Crystal; Space group; Theory; Remark; Formation energy from the elements [eV per atom]; measured
WO3; P1; PBEsol; doubtful: it includes the strain energy of another functional's geometry; -2.15; WO3 (monoclinic, P21/c): formation enthalpy = -842.7 kJ/mol (298 K)